Calculated properties

Task: estimate the DFT (PBEsol) result for CsK3H4S2Se2 (P1, #1).
Answer: strong-absorption onset (α = 10 μm⁻¹) 3.858 eV, reflectance at 589 nm 10.71 %, n at 589 nm 1.973, 589 nm extinction coefficient 0.000, n at 193 nm 1.977 and 193 nm extinction coefficient 0.662

Task: estimate the r2SCAN meta-GGA result for Na2LaTcN4 (C2, #5).
Answer: strong-absorption onset (α = 10 μm⁻¹) 2.200 eV, reflectance at 589 nm 28.12 %, n at 589 nm 3.220, 589 nm extinction coefficient 0.333, n at 193 nm 2.011 and 193 nm extinction coefficient 1.553

When SiO2 (P41212) is measured, the refractive index is 1.49 (cristobalite, at 589 nm, average index).
Q: What does r2SCAN meta-GGA give for α-cristobalite silica?
A: The strong-absorption onset (α = 10 μm⁻¹) is 8.461 eV, the reflectance at 589 nm is 3.804 %, the n at 589 nm is 1.485, the 589 nm extinction coefficient is 0.000, the n at 193 nm is 1.603 and the 193 nm extinction coefficient is 0.000.

Q: What does r2SCAN meta-GGA give for AlGa7Ge4O20 (P2, #3)?
A: The strong-absorption onset (α = 10 μm⁻¹) is 5.112 eV, the reflectance at 589 nm is 8.306 %, the n at 589 nm is 1.810, the 589 nm extinction coefficient is 0.000, the n at 193 nm is 2.035 and the 193 nm extinction coefficient is 0.396.

Q: What does TASK give for stannite Cu2HgGeS4 (I-42m, #121)?
A: The strong-absorption onset (α = 10 μm⁻¹) is 1.914 eV, the reflectance at 589 nm is 28.58 %, the n at 589 nm is 3.097, the 589 nm extinction coefficient is 0.748, the n at 193 nm is 2.269 and the 193 nm extinction coefficient is 1.358.

Task: estimate the WC result for MgGaAlS3Se (Cm, #8).
Answer: strong-absorption onset (α = 10 μm⁻¹) 3.289 eV, reflectance at 589 nm 21.11 %, n at 589 nm 2.700, 589 nm extinction coefficient 0.006, n at 193 nm 2.332 and 193 nm extinction coefficient 2.011

Task: estimate the HSE06 hybrid DFT result for silver thioarsenate (Ag3AsS4) (Pmn2_1, #31).
Answer: strong-absorption onset (α = 10 μm⁻¹) 2.532 eV, reflectance at 589 nm 24.77 %, n at 589 nm 2.961, 589 nm extinction coefficient 0.236, n at 193 nm 2.113 and 193 nm extinction coefficient 1.178

Q: What does DFT (PBEsol) give for Sc2NbVO8 (Amm2, #38)?
A: The strong-absorption onset (α = 10 μm⁻¹) is 3.731 eV, the reflectance at 589 nm is 16.11 %, the n at 589 nm is 2.341, the 589 nm extinction coefficient is 0.000, the n at 193 nm is 2.175 and the 193 nm extinction coefficient is 1.357.

Q: What does DFT (PBEsol) give for Ba2MgH6 (P-3m1, #164)?
A: The strong-absorption onset (α = 10 μm⁻¹) is 3.457 eV, the reflectance at 589 nm is 18.60 %, the n at 589 nm is 2.517, the 589 nm extinction coefficient is 0.000, the n at 193 nm is 1.705 and the 193 nm extinction coefficient is 1.512.

Task: estimate the r2SCAN+D3(BJ) result for InGaO3 (Cmc21).
Answer: strong-absorption onset (α = 10 μm⁻¹) 3.731 eV, reflectance at 589 nm 11.88 %, n at 589 nm 2.052, 589 nm extinction coefficient 0.001, n at 193 nm 2.137 and 193 nm extinction coefficient 0.496

Task: estimate the HSE06 hybrid DFT result for SrCaGe4O10 (P1).
Answer: strong-absorption onset (α = 10 μm⁻¹) 5.580 eV, reflectance at 589 nm 9.530 %, n at 589 nm 1.893, 589 nm extinction coefficient 0.000, n at 193 nm 2.213 and 193 nm extinction coefficient 0.301

Q: What does DFT (PBEsol) give for SrScAgTe3 (Cmcm, #63)?
A: The strong-absorption onset (α = 10 μm⁻¹) is 1.467 eV, the reflectance at 589 nm is 41.11 %, the n at 589 nm is 4.037, the 589 nm extinction coefficient is 1.431, the n at 193 nm is 1.407 and the 193 nm extinction coefficient is 2.105.